Simulation summary

Crystal	Method	Remark	log₁₀ of the desorption rate coefficient in s⁻¹ at 200 °C	log₁₀ of the desorption rate coefficient in s⁻¹ at 300 °C	log₁₀ of the desorption rate coefficient in s⁻¹ at 400 °C
adsorbed CH₂NH on Co/Si-terminated CoSi₂(110)	detailed balance with unit sticking on rev-vdW-DF2	this method missed its lab check on binding energies	-2.6	0.9	3.3